Crystal & Symmetry & Case & Method & Remark & Result \\
\hline
ordered Sn₂Si₂H₃Cl₅ & P1̄, no. 2 & - & rVV10 & doubtful & direction-averaged hole mass mh (harmonic mean) 4.842 m_0 \\
Zn₂AgKF₆ & P4/mmm, no. 123 & - & SG4 & doubtful & direction-averaged hole mass mh (harmonic mean) 1.228 m_0 \\
C2H8CdN2O4Te2 & P21/c & at 8 GPa & rVV10 & doubtful: the cell isn't fully relaxed & direction-averaged hole mass mh (harmonic mean) 1.390 m_0 \\
C16H24Br4CuN2 & C2 & - & r2SCAN+D3(BJ) & doubtful & direction-averaged hole mass mh (harmonic mean) 5.527 m_0 \\
double perovskite NbCoSr₂O₆ & Fm3̄m, no. 225 & - & DFT-LDA & doubtful & direction-averaged hole mass mh (harmonic mean) 2.752 m_0 \\
PbZrO3 & Amm2 & +1.5% shear strain between [100] and [010] & GGA-PBEsol & - & direction-averaged hole mass mh (harmonic mean) 0.574 m_0; elastic strain energy 0.686 meV/atom; shearing stress 1.014 GPa \\
Pd2TeSeO6 & Cm & -1% uniaxial strain along [010] & rVV10 & doubtful & direction-averaged hole mass mh (harmonic mean) 2.258 m_0 \\
SnZrNi₂O₆ & R3, no. 146 & spin-polarized, FM & optB88-vdW & doubtful & direction-averaged hole mass mh (harmonic mean) 1.928 m_0 \\